crystal  space group  system  theory  ionization potential [eV]
CsSbS2 (100)  P21/c, #14  Sb termination above S, from the bulk band edges  r2SCAN+rVV10  4.81